{"compound": "potassium vanadium sulfide KV₄S₈", "space_group": "R3m", "method": "r2SCAN", "remark": "the magnetic order is undecided", "maximum magnetic moment on an individual atom [Bohr magnetons]": 1.26, "μ0M [T]": 0.19, "magnitude of the spin polarization at the Fermi level [%]": 100, "energy advantage of parallel spin alignment over the best alternative arrangement [meV per magnetic atom]": 0.0}
{"compound": "VSiO(PO₄)₂", "space_group": "P1̄", "method": "r2SCAN", "maximum magnetic moment on an individual atom [Bohr magnetons]": 0.70, "μ0M [T]": 0.00, "energy advantage of parallel spin alignment over the best alternative arrangement [meV per magnetic atom]": -1}
{"compound": "GdAl₃₄BN₃₆", "space_group": "P3m1", "method": "r2SCAN", "remark": "the magnetic order is undecided", "maximum magnetic moment on an individual atom [Bohr magnetons]": 6.77, "μ0M [T]": 0.11, "energy advantage of parallel spin alignment over the best alternative arrangement [meV per magnetic atom]": 0.0}
{"compound": "Pb₁₅GdGeS₁₅", "space_group": "I4mm", "method": "r2SCAN", "remark": "the magnetic order is undecided", "maximum magnetic moment on an individual atom [Bohr magnetons]": 6.97, "μ0M [T]": 0.10, "magnitude of the spin polarization at the Fermi level [%]": 6, "energy advantage of parallel spin alignment over the best alternative arrangement [meV per magnetic atom]": -1}
{"compound": "MgNi₂VW₂O₁₂", "space_group": "P2/c", "method": "r2SCAN", "maximum magnetic moment on an individual atom [Bohr magnetons]": 1.76, "μ0M [T]": 0.00, "magnitude of the spin polarization at the Fermi level [%]": 0.00, "energy advantage of parallel spin alignment over the best alternative arrangement [meV per magnetic atom]": -12}
{"compound": "Sm2MnScO6", "space_group": "P21/c", "method": "r2SCAN+U", "remark": "4f moments left out", "maximum magnetic moment on an individual atom [Bohr magnetons]": 3.32, "μ0M [T]": 0.00, "energy advantage of parallel spin alignment over the best alternative arrangement [meV per magnetic atom]": -1}
{"compound": "lutetium tantalum niobium oxide Lu₃Ta₁₂NbO₃₆", "space_group": "Pm", "method": "r2SCAN", "remark": "the magnetic order is undecided", "maximum magnetic moment on an individual atom [Bohr magnetons]": 1.01, "μ0M [T]": 0.04, "energy advantage of parallel spin alignment over the best alternative arrangement [meV per magnetic atom]": 0.0}
{"compound": "nickel indium oxide Ni₂InO₄", "space_group": "Fd3̄m", "method": "r2SCAN", "maximum magnetic moment on an individual atom [Bohr magnetons]": 1.32, "μ0M [T]": 0.46, "magnitude of the spin polarization at the Fermi level [%]": 100, "energy advantage of parallel spin alignment over the best alternative arrangement [meV per magnetic atom]": 10}
{"compound": "lithium iron vanadium oxide LiFeVO₄", "space_group": "Cmcm", "method": "r2SCAN+U", "maximum magnetic moment on an individual atom [Bohr magnetons]": 3.42, "μ0M [T]": 0.00, "energy advantage of parallel spin alignment over the best alternative arrangement [meV per magnetic atom]": -8}
{"compound": "TaVO4", "space_group": "P2/c", "method": "r2SCAN+rVV10", "maximum magnetic moment on an individual atom [Bohr magnetons]": 1.49, "μ0M [T]": 0.00, "energy advantage of parallel spin alignment over the best alternative arrangement [meV per magnetic atom]": -13}
{"compound": "scandium iron phosphide ScFe₄P₂", "space_group": "P4₂/mnm", "method": "r2SCAN", "maximum magnetic moment on an individual atom [Bohr magnetons]": 2.61, "μ0M [T]": 1.27, "magnitude of the spin polarization at the Fermi level [%]": 44, "energy advantage of parallel spin alignment over the best alternative arrangement [meV per magnetic atom]": 36}
{"compound": "La12CoNi9Ir2Al12", "space_group": "P31m", "method": "r2SCAN+rVV10", "remark": "the magnetic order is undecided", "maximum magnetic moment on an individual atom [Bohr magnetons]": 0.48, "μ0M [T]": 0.00, "magnitude of the spin polarization at the Fermi level [%]": 0.00, "energy advantage of parallel spin alignment over the best alternative arrangement [meV per magnetic atom]": -1}